Calculated properties

## Hg₃S₂Se (P6₃mc)
PET-OMat-S (machine-learned potential) results
remark: without LO-TO splitting
highest zone-center phonon frequency: 251 cm-1

## C₁₀H₁₂N₂O₈S₂ (P1̄), under an applied pressure of 0.5 GPa
r2SCAN+D3(BJ) results
remark: without LO-TO splitting
highest zone-center phonon frequency: 3266 cm-1